Calculated properties

Bi₄AlK₃Cs₆ (space group P6₃/mmc) | r2SCAN+rVV10 | first-neighbor distance r(Al–Bi) 2.73 Å | first-neighbor distance r(K–Bi) 3.63 Å | first-neighbor distance r(Cs–K) 3.81 Å
Ta₂OTe₄Br₁₀ (space group P1̄) | r2SCAN+rVV10 | first-neighbor distance r(Ta–O) 1.88 Å | first-neighbor distance r(Ta–Br) 2.47 Å | distance between nearest tellurium atoms 2.71 Å
Ca3Zn6Sn5 (space group Pmmn) | DFT (r2SCAN) | distance between nearest zinc atoms 2.58 Å | first-neighbor distance r(Zn–Sn) 2.64 Å | first-neighbor distance r(Ca–Sn) 3.24 Å | first-neighbor distance r(Ca–Zn) 3.31 Å
Pd2Pt4Sn (space group P1) | DFT (r2SCAN) | distance between nearest platinum atoms 2.72 Å | distance between nearest palladium atoms 2.75 Å | first-neighbor distance r(Pt–Sn) 2.75 Å | first-neighbor distance r(Pd–Sn) 2.76 Å
Mg₂RaSb₂ (space group P3̄m1) | r2SCAN+rVV10 | first-neighbor distance r(Mg–Sb) 2.89 Å | first-neighbor distance r(Ra–Sb) 3.60 Å
LiCd2InS4 (space group I-42m) | DFT (r2SCAN) | first-neighbor distance r(Li–S) 2.45 Å | first-neighbor distance r(In–S) 2.48 Å | first-neighbor distance r(Cd–S) 2.54 Å
PdPaF6 (space group P-1) | r2SCAN+rVV10 | first-neighbor distance r(Pa–F) 2.12 Å | first-neighbor distance r(Pd–F) 2.18 Å
LiSrEuPoO6 (space group Pc) | DFT (r2SCAN) | first-neighbor distance r(Po–O) 2.03 Å | first-neighbor distance r(Li–O) 2.09 Å | first-neighbor distance r(Eu–O) 2.30 Å | first-neighbor distance r(Sr–O) 2.48 Å
Pd₆MgCa (space group P4/mmm) | DFT (r2SCAN) | first-neighbor distance r(Mg–Pd) 2.76 Å | distance between nearest palladium atoms 2.76 Å | first-neighbor distance r(Ca–Pd) 2.84 Å
Ba2MnZrS6 (space group P21/c) | DFT (r2SCAN) | first-neighbor distance r(Mn–S) 2.38 Å | first-neighbor distance r(Zr–S) 2.54 Å | first-neighbor distance r(Ba–S) 3.15 Å
IrPd₃Na₄O₈ (space group C2/m) | DFT (r2SCAN) | first-neighbor distance r(Ir–O) 1.99 Å | first-neighbor distance r(Pd–O) 2.02 Å | first-neighbor distance r(Na–O) 2.26 Å
La8RuPd2 (space group C2/m) | DFT (r2SCAN) | first-neighbor distance r(La–Ru) 2.78 Å | first-neighbor distance r(La–Pd) 3.02 Å